Within HSEsol+SOC, BiGa2Sb5Sn2Zn2 (space group C2, monoclinic) is found to have a volume of 30.4 Å³/atom.

Within SCAN, NaLi2LaP2 (space group P-3m1) is found to have a volume of 19.2 Å³/atom.

Within r2SCAN+D3(BJ)-ATM, BiAlSb2S6 (space group R3m) is found to have a volume of 23.3 Å³/atom.

Within GFN1-xTB (tight binding), Ga2PAs (space group P3m1) (-0.5% biaxial strain in the (0001) plane) is found to have a volume of 23.0 Å³/atom.